Q: What does PBEsol give for KLaTi2O6 (space group Amm2) (remark: doubtful)?
A: The mean electron effective mass is 0.60 m_e.

Q: What does r²SCAN+rVV10 give for Ga5AlP5As (space group Cm) (under an applied pressure of 0.5 GPa) (remark: doubtful)?
A: The mean electron effective mass is 0.26 m_e.

Task: estimate the PBEsol result for Cs2Pb2Cl3IBr2 (space group Pmm2).
Answer: mean electron effective mass 0.26 m_e

Task: estimate the r2SCAN result for a 2D slab of indium(I) iodide.
Answer: mean electron effective mass 0.22 m_e

Q: What does PBE+D3 give for GeSiO4 (space group P21) (-2.4% biaxial strain in the (100) plane)?
A: The mean electron effective mass is 0.59 m_e.

Q: What does PBEsol give for ordered Mg0.75Cd0.25S (space group P-43m) (-4.5% (111) biaxial strain)?
A: The mean electron effective mass is 0.23 m_e.

Task: estimate the r2SCAN result for ferruccite (NaBF4) (space group Cmcm).
Answer: mean electron effective mass 0.63 m_e

Task: estimate the LDA result for ScIn4GaN6 (space group P3m1).
Answer: mean electron effective mass 0.11 m_e

Task: estimate the PBE result for thallium tantalum selenide (space group I-43m) (constrained to the Tl3VSe4 lattice).
Answer: mean electron effective mass 0.62 m_e

Q: What does LDA give for sodium lanthanum oxide (space group R-3m)?
A: The mean electron effective mass is 0.46 m_e.

Task: estimate the PBEsol result for TiWO5 (space group I4mm) (remark: doubtful).
Answer: mean electron effective mass 0.37 m_e

Q: What does PBE give for ZrHfTi2O8 (space group P-1) (+2% (001) biaxial strain) (remark: doubtful)?
A: The mean electron effective mass is 1.12 m_e.